crystal & space group & case & theory & remark & mean electron effective mass [m_e] & observed \\
\hline
P & R-3m & at 2 GPa & rVV10 & - & 0.35 & P (black phosphorus, Cmce) at ambient pressure: electron mass 0.38 m_e (single crystal, cyclotron mass, field perpendicular to ab plane, 10.4 meV, cyclotron resonance) \\
RbF & R3m & - & r2SCAN & - & 0.49 & - \\
Sr$_2$CaNAs & Imma, #74 & - & HSE06 & - & 0.21 & - \\
Rb$_2$Au$_2$SeS$_5$ & C2, #5 & - & OFR2 & - & 0.58 & - \\
Cs$_2$GeClBr$_3$ & Immm, #71 & -3% biaxial (001) strain at constant perpendicular cell length & HSE06 & - & 0.17 & - \\
Rb$_4$BeAsP & R3m, #160 & lattice parameters set to Cs$_4$BeAsP values & HSE06 & - & 0.28 & - \\
TiSOCl$_6$ & P-1, #2 & -3% (001) biaxial strain & r²SCAN+D3(BJ) & doubtful & 2.83 & - \\
RaSrSTe & R3m, #160 & - & PBEsol & - & 0.40 & - \\
thortveitite-type In$_2$Si$_2$O$_7$ & - & uniaxially strained by -0.8% along [001] & PBEsol & - & 0.35 & - \\
SrPb$_2$SnTe$_4$ & P4/mmm, #123 & - & HLE17 & - & 0.24 & - \\
Al$_2$SbAs & R-3m, #166 & - & r2SCAN & doubtful: the gap is so narrow that the bands may be inverted & 0.20 & - \\
Cd4HfSiO8 & P2/m & - & PBEsol & - & 0.21 & - \\
Ba$_6$Mo$_2$N$_6$O & R-3, #148 & - & PBEsol & - & 1.31 & - \\
Hf$_2$ZrTiO$_8$ & Pm, #6 & uniaxially strained by +2% along [001] & r2SCAN & - & 1.46 & - \\
C$_{22}$H$_{12}$S$_2$ & P2$_1$, #4 & under an applied pressure of 6 GPa & r²SCAN+D3(BJ) & - & 1.34 & - \\
Ba$_2$Sr$_4$N$_3$H$_3$ & C2/m, #12 & +0.5% (010) biaxial strain & HSE03 & - & 0.59 & - \\